Calculated properties

PBEsol predicts that ZrSi$_3$Ge$_4$ (R3m) has a formation energy of 0.15 eV per atom. LDA gives Sn$_2$TiSe$_6$ (C2/m) (remark: doubtful: it includes the strain energy of another functional's geometry) a formation energy of -0.50 eV per atom. PET-MAD-S 1.6 (machine-learned potential) gives NaInS$_2$ (P3m1) a formation energy of -1.06 eV per atom. HSE06 gives TiMoNiAl (F-43m) a formation energy of -0.21 eV per atom. PET-OMat-S (machine-learned potential) gives Ti$_2$Cd (I4/mmm) a formation energy of -0.09 eV per atom. HSE06 gives Al5PAs2Sb2 (R3m) (remark: doubtful: it includes the strain energy of another functional's geometry) a formation energy of -0.45 eV per atom. r2SCAN+rVV10 predicts that Pd$_4$AgAu$_3$ (R-3m) (remark: doubtful: it includes the strain energy of another functional's geometry) has a formation energy of -0.09 eV per atom. r2SCAN predicts that RhGa$_2$In (I-4m2) has a formation energy of -0.11 eV per atom. TM predicts that ZrMo$_2$SiC$_4$ (P3m1) has a formation energy of 0.12 eV per atom. PBEsol gives In3Al2P2Bi3 (R3m) a formation energy of 0.03 eV per atom. LDA predicts that YInS$_3$ (Pnma) has a formation energy of -1.47 eV per atom. PBEsol predicts that ZnCd$_4$S$_4$Te (I-4) has a formation energy of -0.60 eV per atom.